Calculated properties

DFT (PBEsol) run on TaVN2 in Pmm2 finished: density of states N(E) averaged over approximately EF ± 0.2 eV = 0.099 states/eV per atom
revPBE run on PdNi in P3̄m1, trigonal, -2% biaxial strain in the (0001) plane finished: density of states N(E) averaged over approximately EF ± 0.2 eV = 1.836 states/eV per atom, mean carrier speed at the Fermi energy = 2.298 10⁵ m/s, degree of spin polarisation around EF = -71.84 %, largest single-site spin moment (m_max) = 0.835 μ_B
RPBE run on GaAl3As4 in P-3m1 finished: density of states N(E) averaged over approximately EF ± 0.2 eV = 0.293 states/eV per atom
DFT (PBEsol) run on PbZnSSe in P4/mmm, on the lattice of PbCdSSe finished: density of states N(E) averaged over approximately EF ± 0.2 eV = 0.214 states/eV per atom, mean carrier speed at the Fermi energy = 6.969 10⁵ m/s
DFT (PBEsol) run on HfNbN2 in P-6m2, at 10 GPa finished: density of states N(E) averaged over approximately EF ± 0.2 eV = 0.322 states/eV per atom, mean carrier speed at the Fermi energy = 4.879 10⁵ m/s
DFT (PBE) run on NbHfC₂ in R3̄m, rhombohedral finished: density of states N(E) averaged over approximately EF ± 0.2 eV = 0.321 states/eV per atom, mean carrier speed at the Fermi energy = 6.315 10⁵ m/s
DFT (PBE) run on NiGeSe₂ in P4mm, tetragonal, on the lattice of PbGeSe2 finished: density of states N(E) averaged over approximately EF ± 0.2 eV = 0.947 states/eV per atom, mean carrier speed at the Fermi energy = 2.686 10⁵ m/s, degree of spin polarisation around EF = -56.48 %, largest single-site spin moment (m_max) = 0.835 μ_B
rev-vdW-DF2 run on bcc Na finished: density of states N(E) averaged over approximately EF ± 0.2 eV = 0.448 states/eV per atom, mean carrier speed at the Fermi energy = 10.96 10⁵ m/s
WC run on Zr2HfCN2 in P3m1, on the lattice of Ti2HfCN2 finished: density of states N(E) averaged over approximately EF ± 0.2 eV = 0.252 states/eV per atom
LDA (VWN)+SOC run on alpha-Sn in Fd-3m, +1.6% uniaxial strain along [001], other dimensions held finished: density of states N(E) averaged over approximately EF ± 0.2 eV = 0.112 states/eV per atom
WC run on Zr₃Mo₃Bi₂ in R32, rhombohedral, -3% biaxial strain in the (0001) plane (remark: doubtful) finished: density of states N(E) averaged over approximately EF ± 0.2 eV = 0.579 states/eV per atom
DFT-LDA run on WMoGeSi3 in Cm, +3% biaxial strain in the (001) plane finished: density of states N(E) averaged over approximately EF ± 0.2 eV = 0.178 states/eV per atom
rVV10 run on TiReTe₄ in P6̄m2, hexagonal, at 0.5 GPa finished: density of states N(E) averaged over approximately EF ± 0.2 eV = 0.714 states/eV per atom, degree of spin polarisation around EF = 4.80 %, largest single-site spin moment (m_max) = 0.198 μ_B
rev-vdW-DF2 run on Na4Au3 in Cmmm finished: density of states N(E) averaged over approximately EF ± 0.2 eV = 0.258 states/eV per atom
optB88-vdW run on Pd₃Co₃Si₂Ge in Pm, monoclinic, +4.5% shear strain between [001] and [010] finished: density of states N(E) averaged over approximately EF ± 0.2 eV = 0.800 states/eV per atom, degree of spin polarisation around EF = -42.21 %, largest single-site spin moment (m_max) = 0.965 μ_B
DFT (PBE) run on Hg₂NI in R3m, rhombohedral, at 2 GPa finished: density of states N(E) averaged over approximately EF ± 0.2 eV = 0.086 states/eV per atom
DFT (PBEsol) run on TaMoCo₆ in P4/mmm, tetragonal finished: density of states N(E) averaged over approximately EF ± 0.2 eV = 0.937 states/eV per atom
DFT (PBEsol) run on La₂Co₃ in Cmce, orthorhombic, -2% biaxial strain in the (001) plane finished: density of states N(E) averaged over approximately EF ± 0.2 eV = 0.928 states/eV per atom, degree of spin polarisation around EF = -31.16 %, E(ε) − E(0) = 3.139 meV atom⁻¹, average in-plane normal stress (+ tensile, − compressive) = -1.433 GPa
rev-vdW-DF2 run on HfSiCSn in R3m, rhombohedral finished: density of states N(E) averaged over approximately EF ± 0.2 eV = 0.552 states/eV per atom
r2SCAN+D3(BJ) run on AgNS₂ in Imm2, orthorhombic, at 8 GPa finished: density of states N(E) averaged over approximately EF ± 0.2 eV = 0.425 states/eV per atom, mean carrier speed at the Fermi energy = 4.791 10⁵ m/s
rVV10 run on GePb₂C₂ in R3m, rhombohedral, at 6 GPa finished: density of states N(E) averaged over approximately EF ± 0.2 eV = 0.310 states/eV per atom
DFT (PBEsol) run on Ba₂MnVO₆ in Pmm2, orthorhombic, -1.5% biaxial strain in the (001) plane finished: density of states N(E) averaged over approximately EF ± 0.2 eV = 0.228 states/eV per atom, degree of spin polarisation around EF = -11.19 %, largest single-site spin moment (m_max) = 2.696 μ_B, average in-plane normal stress (+ tensile, − compressive) = -4.374 GPa
DFT (r2SCAN) run on AuTe2I in Pmma, +3% biaxial strain in the (010) plane (remark: doubtful) finished: density of states N(E) averaged over approximately EF ± 0.2 eV = 0.143 states/eV per atom
DFT (PBE) run on SrNbO₃ in Imma, orthorhombic, on the lattice of SrZrO3 finished: density of states N(E) averaged over approximately EF ± 0.2 eV = 0.283 states/eV per atom
DFT (PBEsol) run on TaTi4C5 in R-3m, -0.75% biaxial strain in the (0001) plane finished: density of states N(E) averaged over approximately EF ± 0.2 eV = 0.221 states/eV per atom, E(ε) − E(0) = 2.231 meV atom⁻¹, average in-plane normal stress (+ tensile, − compressive) = -4.633 GPa
DFT (PBE) run on ZrSi2 in Cmcm, +3.6% biaxial strain in the (001) plane finished: density of states N(E) averaged over approximately EF ± 0.2 eV = 0.293 states/eV per atom, E(ε) − E(0) = 31.29 meV atom⁻¹, average in-plane normal stress (+ tensile, − compressive) = 7.665 GPa
DFT (PBE) run on FeNiB in Ima2, at 16 GPa finished: density of states N(E) averaged over approximately EF ± 0.2 eV = 0.759 states/eV per atom, degree of spin polarisation around EF = -30.86 %, largest single-site spin moment (m_max) = 1.694 μ_B
DFT (PBE) run on Cr₂OTeI₂ in Pmm2, orthorhombic finished: density of states N(E) averaged over approximately EF ± 0.2 eV = 0.550 states/eV per atom, degree of spin polarisation around EF = 89.40 %, largest single-site spin moment (m_max) = 3.141 μ_B
DFT (r2SCAN) run on VW3 in Cmmm, +1.6% biaxial strain in the (010) plane finished: density of states N(E) averaged over approximately EF ± 0.2 eV = 0.471 states/eV per atom, mean carrier speed at the Fermi energy = 5.865 10⁵ m/s, average in-plane normal stress (+ tensile, − compressive) = 6.618 GPa
DFT (PBEsol) run on RuCoNi in Cm, monoclinic finished: density of states N(E) averaged over approximately EF ± 0.2 eV = 1.300 states/eV per atom, degree of spin polarisation around EF = -13.27 %, largest single-site spin moment (m_max) = 1.380 μ_B
DFT (PBE) run on Ni₄AgCuSn₂ in R3̄m, rhombohedral, +0.8% biaxial strain in the (0001) plane finished: density of states N(E) averaged over approximately EF ± 0.2 eV = 0.567 states/eV per atom, E(ε) − E(0) = 1.480 meV atom⁻¹, average in-plane normal stress (+ tensile, − compressive) = 2.073 GPa
DFT (PBE) run on tetragonal WSi₂, -2.25% biaxial strain in the (100) plane finished: density of states N(E) averaged over approximately EF ± 0.2 eV = 0.098 states/eV per atom, E(ε) − E(0) = 23.62 meV atom⁻¹, average in-plane normal stress (+ tensile, − compressive) = -12.61 GPa